Simulation summary

r²SCAN run on Mg2ZrCu4Ge [#123] finished: energy of formation = 0.0 eV/atom